clean aluminum (111) surface, ordered monolayer of the thiol C11H22S (R-SH → RS* + ½ H2, R = undec-10-enyl), 3.63 molecules per nm², 1 per cell
functional: r2SCAN+rVV10 on rev-vdW-DF2 geometries
remark: not checked against measurements; a thicker slab binds a little more weakly
reaction energy per molecule (from the uncoated surface and the gas, negative if favourable): -2.03 eV

α-Al₂O₃(0001) hydroxylated to 15.3 bridge-bonded OH per nm², ordered monolayer of the aminosilane C10H16F9NSi (O-H* + R-SiMe2(NMe2) → O-SiMe2R* + HNMe2, R = 1H,1H,2H,2H-perfluorohexyl), 2.56 molecules per nm², 2 per cell
functional: optB88-vdW on rev-vdW-DF2 geometries
remark: not checked against measurements
reaction energy per molecule (from the uncoated surface and the gas, negative if favourable): -1.04 eV

bare tetragonal SrTiO3(001), TiO2-ended, ordered monolayer of the phosphonic acid C4H11O3P (R-PO(OH)2 → RPO3H* + H*, R = butyl, H* on a surface anion), 4.95 molecules per nm², 3 per cell
functional: rev-vdW-DF2
remark: not checked against measurements; a proton has passed between the heads, so the equation gives their average form
reaction energy per molecule (from the uncoated surface and the gas, negative if favourable): -2.68 eV
reaction energy per area (from the uncoated surface and the gas, negative if favourable): -13.3 eV/nm²

pristine (110) surface of rutile TiO₂, ordered monolayer of the phosphonic acid C12H11O3P (R-PO(OH)2 → RPO3H* + H*, R = biphenyl-4-yl, H* on a surface anion), 5.23 molecules per nm², 2 per cell
functional: optB88-vdW on rev-vdW-DF2 geometries
remark: not checked against measurements; sensitive to the slab's thickness; not every molecule is bonded to the surface; protons moved, so the layer isn't quite the equation's product
reaction energy per molecule (from the uncoated surface and the gas, negative if favourable): -2.75 eV

bare Ni(111), ordered monolayer of the amine C12H27N (R-NH2 → RNH2*, R = dodecyl), 5.5 molecules per nm², 2 per cell
functional: r2SCAN+rVV10 on rev-vdW-DF2 geometries
remark: not checked against measurements
reaction energy per molecule (from the uncoated surface and the gas, negative if favourable): -1.79 eV
work function of the uncoated surface: 5.02 eV

bare Ag(111), ordered monolayer of the alcohol C4H10O (R-OH → RO* + ½ H2, R = butyl), 4.63 molecules per nm², 1 per cell
functional: BEEF-vdW on rev-vdW-DF2 geometries
remark: not checked against measurements
reaction energy per molecule (from the uncoated surface and the gas, negative if favourable): 0.24 eV
work function of the uncoated surface: 4.65 eV

pristine (0001) surface of hexagonal La₂O₃, ordered monolayer of the thiol C18H38S (R-SH → RS* + H*, R = octadecyl, H* on a surface anion), 3.74 molecules per nm², 2 per cell
functional: optB88-vdW on rev-vdW-DF2 geometries
remark: not checked against measurements; includes a rearrangement of the surface
reaction energy per molecule (from the uncoated surface and the gas, negative if favourable): -3.38 eV

clean rhodium (111) surface, ordered monolayer of C6H6O (R-OH → RO* + ½ H2, R = phenyl), 3.22 molecules per nm², 1 per cell
functional: r2SCAN+rVV10 on rev-vdW-DF2 geometries
remark: not checked against measurements
reaction energy per molecule (from the uncoated surface and the gas, negative if favourable): -0.99 eV
work function of the uncoated surface: 5.25 eV

clean TiN(100), ordered monolayer of the sulfonic acid C6H6O3S (R-SO3H → RSO3* + ½ H2, R = phenyl), 4.48 molecules per nm², 2 per cell
functional: rev-vdW-DF2
remark: not checked against measurements
reaction energy per molecule (from the uncoated surface and the gas, negative if favourable): -2.68 eV
reaction energy per area (from the uncoated surface and the gas, negative if favourable): -12.0 eV/nm²
work function of the uncoated surface: 3.18 eV

clean tantalum (110) surface, ordered monolayer of the phosphonic acid C6H2F5O3P (R-PO(OH)2 → RPO3H* + ½ H2, R = pentafluorophenyl), 4.35 molecules per nm², 2 per cell
functional: BEEF-vdW on rev-vdW-DF2 geometries
remark: not checked against measurements
reaction energy per molecule (from the uncoated surface and the gas, negative if favourable): -2.83 eV
work function of the uncoated surface: 5.00 eV

bare AlN(10-10), ordered monolayer of the sulfonic acid C10H5F17O3S (R-SO3H → RSO3* + H*, R = 1H,1H,2H,2H-perfluorodecyl, H* on a surface anion), 3.24 molecules per nm², 1 per cell
functional: optB88-vdW on rev-vdW-DF2 geometries
remark: not checked against measurements
reaction energy per molecule (from the uncoated surface and the gas, negative if favourable): -6.26 eV

clean copper (110) surface, ordered monolayer of the phosphonic acid C10H6F17O3P (R-PO(OH)2 → RPO3H* + ½ H2, R = 1H,1H,2H,2H-perfluorodecyl), 3.72 molecules per nm², 2 per cell
functional: BEEF-vdW on rev-vdW-DF2 geometries
remark: not checked against measurements; a thicker slab binds a little more weakly
reaction energy per molecule (from the uncoated surface and the gas, negative if favourable): -2.41 eV

hydroxylated rutile SnO2(110), with 4.7 terminal OH and 4.7 bridging OH per nm², ordered monolayer of the aminosilane C10H17NSi (O-H* + R-SiMe2(NMe2) → O-SiMe2R* + HNMe2, R = phenyl), 2.33 molecules per nm², 1 per cell
functional: BEEF-vdW on rev-vdW-DF2 geometries
remark: not checked against measurements; sensitive to the slab's thickness
reaction energy per molecule (from the uncoated surface and the gas, negative if favourable): -0.76 eV

clean GaN(101̄0), ordered monolayer of the phosphonic acid C11H26NO3P (R-PO(OH)2 → RPO3H* + H*, R = 11-aminoundecyl, H* on a surface anion), 3.04 molecules per nm², 1 per cell
functional: r2SCAN+rVV10 on rev-vdW-DF2 geometries
remark: not checked against measurements; protons moved, so the layer isn't quite the equation's product
reaction energy per molecule (from the uncoated surface and the gas, negative if favourable): -6.47 eV

clean cobalt (0001) surface, ordered monolayer of the alcohol C18H38O (R-OH → RO* + ½ H2, R = octadecyl), 3.81 molecules per nm², 1 per cell
functional: rev-vdW-DF2
remark: not checked against measurements
reaction energy per molecule (from the uncoated surface and the gas, negative if favourable): -2.29 eV
reaction energy per area (from the uncoated surface and the gas, negative if favourable): -8.7 eV/nm²
work function of the uncoated surface: 5.22 eV

clean RuAl(110), ordered monolayer of the thiol C4H10S (R-SH → RS* + ½ H2, R = butyl), 3.99 molecules per nm², 1 per cell
functional: optB88-vdW on rev-vdW-DF2 geometries
remark: not checked against measurements; r2SCAN+rVV10's magnetism here may be an artefact
reaction energy per molecule (from the uncoated surface and the gas, negative if favourable): -2.48 eV

bare Ru(0001), ordered monolayer of the phosphonic acid C12H27O3P (R-PO(OH)2 → RPO3H* + ½ H2, R = dodecyl), 3.97 molecules per nm², 1 per cell
functional: r2SCAN+rVV10 on rev-vdW-DF2 geometries
remark: not checked against measurements
reaction energy per molecule (from the uncoated surface and the gas, negative if favourable): -3.27 eV
work function of the uncoated surface: 5.17 eV

clean iridium (111) surface, ordered monolayer of the phosphonic acid C11H25O4P (R-PO(OH)2 → RPO3H* + ½ H2, R = 11-hydroxyundecyl), 3.93 molecules per nm², 1 per cell
functional: BEEF-vdW on rev-vdW-DF2 geometries
remark: not checked against measurements; a thicker slab probably binds a little more strongly
reaction energy per molecule (from the uncoated surface and the gas, negative if favourable): -1.57 eV